According to r2SCAN+rVV10, Ru3Se5F2 in P2_1/c has a magnetic moment per atom of 0.00 μB per atom.
According to r2SCAN+U, MgCoPdO3 in C2/m has a magnetic moment per atom of 0.00 μB per atom.
According to r2SCAN+rVV10, Mn5AgAs2 in I4/mmm (remark: the magnetic order is undecided) has a magnetic moment per atom of 0.37 μB per atom.
At the r2SCAN+U level, Mn(SO4)F in P-1 shows a magnetic moment per atom of 0.57 μB per atom.
At the r2SCAN level, CeTiGe2 in I4_1/amd (remark: the magnetic order is undecided) shows a magnetic moment per atom of 0.02 μB per atom.
According to r2SCAN, tetragonal SiS2 in I-42d has a magnetic moment per atom of 0.00 μB per atom.
According to PBEsol, Tm2Te in P6_3/mmc (remark: 4f moments left out; the magnetic order is undecided) has a magnetic moment per atom of 0.32 μB per atom.
According to r2SCAN, NaLiHgO2 in P4/nmm has a magnetic moment per atom of 0.00 μB per atom.